Formula  System  Functional  Remark  Result
reaction H2* → 2 H* on Al-terminated Al3Ti(110) precovered with 21.4 H per nm²  1.4 nm² cell  rev-vdW-DF2  the barrier may be too high, as the path starts above the reactants' lowest state; the layer rearranges into a higher form than its reference, and a lower one may exist; DFT didn't follow the whole path  transition-state H–H bond length for the bond being broken 1.10 Å; ν_imag of the transition state (magnitude, slab frozen) 1197 cm⁻¹; net Bader charge of the adsorbate at the transition state -0.87 e; ΔZPE‡ (forward) -0.01 eV
reaction H2* → 2 H* on Ru(0001) precovered with 2.5 MeCp per nm²  1.59 nm² cell  rev-vdW-DF2  -  transition-state H–H bond length for the bond being broken 1.06 Å; ν_imag of the transition state (magnitude, slab frozen) 461 cm⁻¹; net Bader charge of the adsorbate at the transition state -0.14 e
H2* + F* → HF* + H* on Mo(321) (10.8 F/nm² precoverage)  1.11 nm² cell  rev-vdW-DF2  -  transition-state H–H bond length for the bond being broken 1.04 Å; d(H–F) at the transition state for the incipient bond 1.18 Å; ν_imag of the transition state (magnitude, slab frozen) 654 cm⁻¹; net Bader charge of the adsorbate at the transition state -0.63 e; ΔZPE‡ (forward) -0.01 eV